Calculated properties

Compound  Space group  Case  Method  Remark  Result
CoNi₂Cu(112̄0)  R3̄m  t_film = 7.4 Å  GGA-PBEsol  -  specific surface energy 2.56 J/m^2
ErHCl  R3̄m  -  HSE06+D3(BJ)  -  calculated electronic band gap 0.00 eV
TlCu₃Se₂  -  (100)-oriented film, thickness t ≈ 14 Å  HSE12s  -  calculated electronic band gap 0.78 eV
Ca₆Pd₅Ag  Cmmm  -  LDA  -  density of states N(E) averaged over approximately EF ± 0.4 eV 0.343 states/eV per atom
ScCo₂ZnGe₂  P3̄m1  -  PBEsol+DMFT  -  largest long-lived d-shell local moment in the paramagnetic state 0.145 μ_B; maximum equal-time d-shell moment 1.366 μ_B; mass enhancement factor 1.290
gersdorffite (NiAsS)  P2₁3  S_Ni× center, 24-atom cell, chemical potentials of the pure elements  GGA-PBEsol  -  ΔEf 2.29 eV
Mg₂CdZn₂O₅  Imm2  Cu_Zn center (site 1 of 2), on 1 of 10 sublattice sites  GGA-PBEsol  -  substitutional energy 2.62 eV
RhIn₂  Fm3̄m  -  PET-MAD-S 1.6 (machine-learned potential)  -  volume per atom 21.1 Å3/atom
BiSF(112̄0)  P6₃mc  t_film = 4.0 Å  HSE  -  specific surface energy 0.25 J/m^2
D03 Fe₃Ga  Fm3̄m  W_Fe center (next to 4 Fe and 4 Ga), on 1 of 24 sublattice sites  GGA-PBEsol  -  density of states N(E) averaged over approximately EF ± 0.4 eV 0.969 states/eV per atom; degree of spin polarisation around EF -22.59 %; total magnetic moment per cell 44.37 μ_B; largest local spin magnetic moment μ_spin 2.414 μ_B
CaLa₂Ru  C2/m  -  rev-vdW-DF2  doubtful: it includes the strain energy of another functional's geometry  heat of formation -0.10 eV/atom
La5InSc2O12  P1  -  GGA-PBEsol  -  conduction-band effective mass 0.62 m₀
LaY₂In₃Te₆  C2/m  Sb_Te center (site 2 of 2), on 1 of 18 sublattice sites  PET-OMat-S (machine-learned potential)  -  substitutional energy 1.25 eV
InB₂P₂As(112̄0)  P3m1  t_film = 7.0 Å  r2SCAN+SOC  -  ionisation energy 5.15 eV
Ba₂Sr₈Mg(110)  C2/m  t_film = 6.1 Å  r2SCAN+SOC  doubtful: it includes the strain energy of another functional's geometry  specific surface energy 0.42 J/m^2
CsCNSe  Pnma  (010) surface, 9.5 Å film  HSE12  doubtful: it includes the strain energy of another functional's geometry  specific surface energy 0.08 J/m^2
CaAl2S2Se2  Cccm  -  r2SCAN+rVV10  -  calculated largest Eg near the Fermi energy 3.694 eV; calculated HOMO-LUMO gap 3.694 eV
Ca₂Pd₂Au₃(100)  C2/m  t_film = 13.4 Å  HSE  -  calculated electronic band gap 0.00 eV
IrSn  P-3m1  Pb substituting for Ir, 1 in 18  MS-PBEl  -  density of states N(E) averaged over approximately EF ± 0.4 eV 0.434 states/eV per atom
Ag3AsS4  Pmn21  (100) surface, 11.6 Å film  HSE  -  average nearest-neighbor distance 2.300 Å; film thickness t from the outermost nuclear positions 11.57 Å; minimum interatomic distance 2.145 Å
V₃Zn₃Al(0001)  P6₃/m  t_film = 8.7 Å  r²SCAN  -  calculated electronic band gap 0.00 eV
Zr₂N₂Te  P6₃/mmc  -  PET-OMAD-S (machine-learned potential)  -  elastic constant C44 74.43 GPa; Poisson's ratio from the Hill-averaged bulk and shear moduli 0.288; longitudinal acoustic velocity (polycrystalline average) 5.740 km s⁻¹; S-wave velocity of the polycrystalline material 3.133 km s⁻¹; elastic Debye temperature θD 410.0 K
ilmenite ZnSnO₃  -  Ti_Sn center, on 1 of 8 sublattice sites  r²SCAN  -  substitutional energy -4.40 eV
ScCu₄In  F4̄3m  Zn_Cu center, on 1 of 16 sublattice sites  r²SCAN  -  density of states N(E) averaged over approximately EF ± 0.4 eV 0.302 states/eV per atom